Simulation summary

| formula | space group | system | method | defect bond length d_Si-O from a single-k-point calculation in the 64-site supercell [Å] |
|---|---|---|---|---|
| zinc-blende InP | F-43m | O on P's site next to Si on In's site, charge 0, Cs symmetry | RPBE at r²SCAN's lattice | 1.639 |